Simulation summary

Formula & Case & Method & Remark & Initial-state part of the F 1s shift (relative to F bonded to Cl in gaseous ClF3, F-Cl 1.71 Å) [eV] \\
\hline
clean anatase TiO$_2$(101) & F atom (bonded to Cl, and to Ti of the surface; one of 2 alike) of intact adsorbed ClF3, adsorbate coverage of 0.86 per nm² & r2SCAN ΔSCF on r2SCAN+rVV10 geometries & not checked against measurements; at best metastable, as a reacted form is lower & 0.42 \\